* (111) intrinsic stacking fault in a random fcc Cu₀.₅Pt₀.₅ alloy, without segregation: r2SCAN meta-GGA (remark: rough) expansion normal to the fault 0.04 Å
* β-trisilicon tetranitride, hydrogen interstitial, charge -1, no free-carrier scattering, 1e20 defects/cm³, averaged over directions: PBEsol (partly with r²SCAN force constants) + T-matrix and Boltzmann transport (remark: the same calculation in r2SCAN missed its lab check on dopants that give free carriers; the defect's scattering is probably a little low; this method makes the pure crystal's conductivity far too high) added thermal resistivity at 300 K 2.8 m K/kW